Computed values

## Pd6Cu2Ag [P-6m2]
r²SCAN results
bulk resistivity times mean free path along the axis where the product is largest: 15.4 ×10⁻¹⁶ Ω m²